* tetragonal ZrO2 (space group #137), substitutional vanadium impurity at the Zr site, with the pure elements as reservoirs: HSE06 hybrid DFT (remark: not converged with the cell's size; a hybrid suits this metal reservoir poorly; not checked against measurements) charge-state -3 formation energy (EF at the VB maximum) 16.87 eV
* t-HfO2:Co (P42/nmc) with 9.38% Co on the cation sublattice and 4.69% charge-compensating V_O on the O sublattice, stress-free, one quasi-random Hf29Co3O61 cell: r²SCAN+rVV10 (remark: not checked against measurements; the tetragonal cell is distorted, and is tetragonal only on average) B_VRH 216 GPa, G_VRH 89 GPa
* amorphous Al2O3 surface at a coverage of 7.2 F atoms per nm², surface F atom (bonded to Al, and to Hf of the adsorbate; 0.2 Å below the adsorbate-free surface's top heavy atom) beside intact adsorbed HfCl4, coverage 0.90 per nm²: PBEsol ΔSCF on r²SCAN+rVV10 geometries (remark: its lab check passed, but had no case like this; one small patch, and a learned potential made the glass; the surface is metastable, as it has a lower form; at best metastable, as a reacted form is lower) F 1s BE (vs. E_vac of the adsorbate-free surface, one-point calibration to experiment) 692.49 eV
* gaseous CoCl2Br⁺, rearranged, cation of: bromodichlorocobalt: ωB97M-V//ωB97X-D3(BJ) multiplicity of the electronic ground state 4
* an isolated pair of neutral Ti and Kr atoms, lowest electronic state found, relative to the separate atoms: scalar-relativistic MP2 (remark: not checked against measurements) interatomic potential at 0.9 Å 199.0 eV, interatomic potential at 1 Å 129.1 eV, interatomic potential at 1.1 Å 87.02 eV, interatomic potential at 1.2 Å 59.28 eV, interatomic potential at 1.3 Å 40.49 eV, interatomic potential at 1.4 Å 27.92 eV
* the gas-phase insertion InCl3 + SiH2 → In(SiH2Cl)Cl2: ωB97X-D3(BJ) length of the reacting In–Cl bond in the first reactant 2.28 Å, first-reactant Mayer bond order for the In–Cl bond that undergoes reaction 1.06, Hirshfeld charge q_In in reactant 1 0.67 e
* bare W(110) surface, reaction Mo(CO)6 → Mo(CO)5* + CO* at a full inhibitor layer of 2,2,6,6-tetramethyl-3,5-heptanedione (enol) (bound by Hthd → C11H19O2* + ½ H2; 1.3 per nm²), less one molecule per cell,, 1.48 nm² cell: rev-vdW-DF2//r²SCAN+rVV10 (remark: not checked against measurements) adsorbed-product state energy with respect to the isolated reactants -5.18 eV
* 2H-WSe2 (space group #194), (H_i + H_i) complex, 2H polytype, at the measured lattice, charge 0: r2SCAN meta-GGA (remark: such values missed their lab check, which had only other elements) Se 3d core-electron binding energy shift ΔCEBE referenced to defect-free bulk (initial-state model, mean of 6 atoms at a distance of 2.5 Å from the defect centre) 0.01 eV, W 4f core-electron binding energy shift ΔCEBE referenced to defect-free bulk (initial-state model, mean of 6 atoms at a distance of 3.8 Å from the defect centre) 0.02 eV, Se 3d core-electron binding energy shift ΔCEBE referenced to defect-free bulk (initial-state model, mean of 2 atoms at a distance of 4.1 Å from the defect centre) 0.00 eV, W 4f core-electron binding energy shift ΔCEBE referenced to defect-free bulk (initial-state model, mean of 6 atoms at a distance of 5.0 Å from the defect centre) -0.03 eV